Simulation summary

compound, case, method, remark, energy of the final state relative to the neutral site alone and H2 in the gas [eV]
"near-interfacial V_O in an amorphous La2O3/SiO2 bilayer, both layers amorphous", "2.4 Å into the amorphous La2O3 from interface 1, total charge 0, reaction: the O vacancy + H2 → 2 H on its cations", r2SCAN+rVV10, one path at one site in one model; a lower spin state wasn't relaxed; not checked against measurements, -1.55
"near-interfacial V_O in an amorphous La2O3/HfO2 bilayer, both layers amorphous", "0.5 Å into the amorphous HfO2 from interface 1, total charge 0, reaction: the O vacancy + H2 → 2 H on its cations", r2SCAN meta-GGA, one path at one site in one model; may include a change elsewhere in the stack; not checked against measurements, -1.86